Relaxed structures from a DFT study of the reaction N2H4* → 2 NH2* on Ru(0001) precovered with 1.3 cod per nm²

They can include metastable forms and reference structures, such as a clean host or a free molecule. Learned potentials proposed many of the starting structures, and made any amorphous part.

A slab (C16H24Ru100), relaxed in rev-vdW-DF2 with the first 50 atoms held:
140
Lattice="13.5531 0 0 -6.7765 11.7373 0 0 0 25" pbc="T T F"
Ru 0 1.565 6
Ru 2.711 1.565 6
Ru 5.421 1.565 6
Ru 8.132 1.565 6
Ru 10.842 1.565 6
Ru -1.355 3.912 6
Ru 1.355 3.912 6
Ru 4.066 3.912 6
Ru 6.777 3.912 6
Ru 9.487 3.912 6
Ru -2.711 6.26 6
Ru 0 6.26 6
Ru 2.711 6.26 6
Ru 5.421 6.26 6
Ru 8.132 6.26 6
Ru -4.066 8.607 6
Ru -1.355 8.607 6
Ru 1.355 8.607 6
Ru 4.066 8.607 6
Ru 6.776 8.607 6
Ru -5.421 10.955 6
Ru -2.711 10.955 6
Ru 0 10.955 6
Ru 2.711 10.955 6
Ru 5.421 10.955 6
Ru 1.355 0.782 8.138
Ru 4.066 0.782 8.138
Ru 6.777 0.782 8.138
Ru 9.487 0.782 8.138
Ru 12.198 0.782 8.138
Ru 0 3.13 8.138
Ru 2.711 3.13 8.138
Ru 5.421 3.13 8.138
Ru 8.132 3.13 8.138
Ru 10.843 3.13 8.138
Ru -1.355 5.477 8.138
Ru 1.355 5.477 8.138
Ru 4.066 5.477 8.138
Ru 6.777 5.477 8.138
Ru 9.487 5.477 8.138
Ru -2.711 7.825 8.138
Ru 0 7.825 8.138
Ru 2.711 7.825 8.138
Ru 5.421 7.825 8.138
Ru 8.132 7.825 8.138
Ru -4.066 10.172 8.138
Ru -1.355 10.172 8.138
Ru 1.355 10.172 8.138
Ru 4.066 10.172 8.138
Ru 6.777 10.172 8.138
Ru 0.005 1.562 10.258
Ru 2.712 1.558 10.264
Ru 5.427 1.561 10.27
Ru 8.138 1.587 10.277
Ru 10.836 1.565 10.266
Ru -1.341 3.918 10.258
Ru 1.359 3.908 10.276
Ru 4.06 3.914 10.259
Ru 6.79 3.901 10.266
Ru 9.478 3.901 10.272
Ru 8.136 6.236 10.272
Ru -2.71 6.257 10.266
Ru 0.003 6.261 10.276
Ru 2.71 6.258 10.27
Ru 5.427 6.26 10.272
Ru -4.063 8.612 10.265
Ru -1.355 8.603 10.267
Ru 1.353 8.606 10.267
Ru 4.082 8.609 10.284
Ru 6.782 8.631 10.259
Ru -5.436 10.935 10.274
Ru 0.007 10.945 10.284
Ru 2.711 10.941 10.283
Ru 5.44 10.947 10.264
Ru -2.705 10.954 10.271
Ru 6.745 0.717 12.328
Ru 1.387 0.843 12.324
Ru 4.065 0.769 12.321
Ru 12.244 0.807 12.334
Ru 2.713 3.111 12.327
Ru 10.883 3.134 12.348
Ru 0.013 3.155 12.318
Ru -1.334 5.495 12.329
Ru 1.366 5.469 12.335
Ru 4.038 5.507 12.323
Ru 9.516 5.532 12.32
Ru -2.683 7.793 12.321
Ru -0.002 7.826 12.339
Ru 2.714 7.805 12.329
Ru 5.385 7.766 12.324
Ru 8.153 7.802 12.344
Ru 1.356 10.142 12.338
Ru -1.35 10.18 12.333
Ru 9.44 0.761 12.353
Ru 5.396 3.086 12.356
Ru 6.796 5.468 12.363
Ru 4.055 10.128 12.371
Ru -4.035 10.186 12.373
Ru 8.139 3.11 12.821
Ru 6.787 10.166 12.821
H 12.011 0.75 14.162
H 9.669 0.971 14.242
H 10.885 2.927 14.203
H 5.325 3.351 14.179
H 6.507 5.292 14.214
H 8.339 7.889 14.196
H 4.099 10.484 14.233
C 6.485 3.144 14.315
C 9.737 3.125 14.335
C 7.59 8.784 14.332
H -4.103 9.867 14.251
C 5.967 11.576 14.312
C 8.987 1.885 14.419
C 7.226 4.388 14.384
C -5.239 10.04 14.405
C 5.24 10.325 14.395
H 0.658 1.239 14.945
H 10.19 5.117 14.93
H 6.088 7.409 14.949
H 6.008 1.177 14.961
C 0.224 0.297 15.328
C 6.604 2.028 15.339
C 9.602 4.268 15.327
C 6.541 8.339 15.338
C 8.048 1.567 15.579
C 8.151 4.713 15.555
C 5.425 9.367 15.568
C -5.426 11.019 15.56
H 8.054 0.479 15.748
H 8.134 5.799 15.735
H 4.477 8.835 15.743
H -4.48 11.56 15.718
H -0.277 0.555 16.283
H 6.126 2.341 16.288
H 10.082 3.988 16.287
H 7.029 8.072 16.297
H 8.46 2.029 16.494
H 7.736 4.244 16.464
H 5.625 9.964 16.475
H -5.61 10.434 16.48
